DFT results

gas-phase reaction BMe3(OH2) → BMe3 + H2O by PBE0-D3(BJ) (remark: this method missed its lab check) → bond dissociation enthalpy, ΔH_298 7.7 kJ/mol, reaction entropy change at 298 K, 1 bar 146 J/(mol K)
aqueous cleavage of the Si-N bond of Si(OH)-NH at a corner of the cage Si4(NH)6, whose other corners bear H (a cluster model of silicon nitride) by water, 3 further explicit waters, in pure water, direct path with no adduct by ωB97M-V/SMD//B3LYP-D4 (remark: this method missed its lab check; ωB97M-V's Si-N barriers are far below those from measured etch rates) → gas-phase electronic contribution to the activation free energy at 25 °C 20.2 kJ/mol, implicit solvation contribution to the free energy barrier at 25 °C -21.4 kJ/mol, ZPE part of the Gibbs barrier (25 °C) 11.5 kJ/mol, ΔH‡_thermal (25 °C, excl. ZPE) -2.1 kJ/mol, ΔG‡ − ΔH‡ at 25 °C (entropic term, −TΔS‡) 49.3 kJ/mol
TiO2(101) (anatase, clean surface), ordered monolayer of the amine C12H27N (R-NH2 → RNH2*, R = dodecyl), 2.58 molecules per nm², 1 per cell by optB88-vdW on rev-vdW-DF2 geometries (remark: this kind of calculation missed its lab check; such changes were mostly too negative) → Φ_coated − Φ_uncoated (step in E_vac at zero band bending) -1.84 eV
unsupported 5-cation-layer (111) slab cleaved from ferroelectric o-ZrO2 (Pca21), polar axis c, with 4 × (O added as a peroxide) on each face per 46 Å² cell by r2SCAN+rVV10 (remark: the same calculation in HSE06 missed its lab check; the k-mesh can miss a band edge) → bulk-based ionization potential (IP) of the positive polar face 7.35 eV, ionisation energy I from bulk Ev at the surface with negative bound charge 8.57 eV
C-substituted Si3Ge (P-4m2, 0.694% of Si atoms replaced, dopant density 2.5×10²⁰ cm⁻³), ordered alloy, periodic array of neutral dopants, site beside 4 Si, at the undoped r2SCAN lattice, site symmetry -42m, no spin-orbit coupling by TASK on r2SCAN geometries (remark: not checked against measurements; another form is close in energy, and other methods may prefer it) → electron–dopant scattering potential (rms matrix element × cell volume) for states 0.38 Å⁻¹ apart and 0.18 eV from the band edge 40 eV Å³
the aqueous equilibrium H3PO2 ⇌ H2PO2⁻ + H⁺, ligand, in any protonation state: hypophosphite by r2SCAN-D4/SMD//B3LYP-D4 with no outer waters and a literature proton hydration energy (remark: the same calculation in ωB97M-V/SMD missed its lab check; the method's mean absolute error on like measurements is 3.4 log units) → pK_a at 25 °C 2.8
the gas-phase dissociative electron attachment e⁻ + GaClI2 → GaI2 + Cl⁻ by PBE0-D3(BJ)//ωB97X-D3(BJ) (remark: not checked against measurements) → thermochemical threshold Eth(0 K) 0.39 eV
CH3C(CH2)CH3 adsorbed on Mo/Si-terminated tetragonal MoSi2(110) by detailed balance with unit sticking on rev-vdW-DF2 (remark: this method missed its lab check on binding energies) → log10 of the desorption rate constant in s⁻¹ at 200 °C 6.4, log10 of the desorption rate constant in s⁻¹ at 300 °C 8.5, log10 of the desorption rate constant in s⁻¹ at 400 °C 10.0
aqueous half-reaction [Ni(OH)3(H2O)3] + H⁺ + e⁻ ⇌ [Ni(OH)2(H2O)4] by ωB97M-V/C-PCM//B3LYP-D4 with no outer waters (remark: the same calculation in ωB97M-V/SMD missed its lab check) → standard electrode potential vs SHE 1.82 V
unsupported 5-cation-layer (111) slab cleaved from ferroelectric o-HfO2 (Pca21), polar axis c, with 4 × (O replaced by NH) on each face per 45 Å² cell by r2SCAN+rVV10 (remark: not checked against measurements) → cation interlayer distance d_1,2, counted from the positive polar face 2.930 Å, cation interlayer distance d_2,3, counted from the positive polar face 2.965 Å, cation interlayer distance d_3,4, counted from the positive polar face 2.959 Å, cation interlayer distance d_4,5, counted from the positive polar face 2.895 Å
GaInO4Zn (#10), complex formed by tin on the gallium site and a vacancy on the oxygen sublattice, Ga and Zn ordered in rows, charge +1, on the O site with 2 Ga at 1.88 to 2.15 Å and 2 Zn at 1.97 Å, atom: Zn with 4 O at 1.96 to 2.23 Å, 2.0 Å from the defect by HSE06 ΔSCF on r2SCAN geometries (remark: such values missed their lab check, which had only other elements) → change in zinc 2p binding energy from its perfect-crystal value 0.79 eV
CHCHCHCCO* fragmentation step giving CHCHCH* + CCO* on an Cu(111) slab by optB88-vdW//rev-vdW-DF2 (remark: the same calculation in rev-vdW-DF2 missed its lab check) → Ea from the adsorbed reactant 0.83 eV
AlNTi2 (#194) by r²SCAN (remark: not checked against measurements) → ballistic-limit conductance per cross-sectional area, current crossing the (0001) plane 0.477 ×10¹⁵ S/m², ballistic-limit conductance per cross-sectional area, current crossing the (10-10) plane 0.524 ×10¹⁵ S/m², ballistic-limit conductance per cross-sectional area, current crossing the (11-20) plane 0.526 ×10¹⁵ S/m², ballistic-limit conductance per cross-sectional area, current crossing the (10-11) plane 0.538 ×10¹⁵ S/m², average Sharvin conductance per unit area over all plane orientations 0.544 ×10¹⁵ S/m²
gas-phase ion-pair formation e⁻ + ZnEt2(NHMe2) → ZnEt(NHMe2)⁺ + C2H5⁻ + e⁻ by B2GP-PLYP-D3(BJ)//ωB97X-D3(BJ) (remark: not checked against measurements) → thermochemical threshold Eth(0 K) 7.83 eV
C guest atom in an interstitial hole of the asymmetric 86° (8 -9 1 5)/(4 -3 -1 -15) grain boundary of A3 (hcp) Ru, site ranked 80 of 84 from the most stable by a learned potential, 0.97 solute atoms per nm² by RPBE (remark: not checked against measurements) → segregation energy vs. lowest-energy bulk site in Ru (E_seg < 0: bound) 0.80 eV
monoclinic Ga2O3, carbon on the oxygen site, on the O site with 3 Ga neighbours at a mean 1.91 Å, net spin 0 μB at charge +2 and 1 μB at charge +1, in a metastable form at charge +1 by r²SCAN (remark: one charge is never the lowest (negative U); this method missed its lab check) → (2+/+) charge transition level above the VBM 1.83 eV, (2+/+) charge transition level below the CBM 1.19 eV